DFT results

r2SCAN meta-GGA run on tetragonal VPd₁₄Al in P4/mmm finished: Curie point = 252 K, mean-field critical temperature = 340 K, Curie–Weiss θ = 340 K, energy span of the magnon dispersion = 267 meV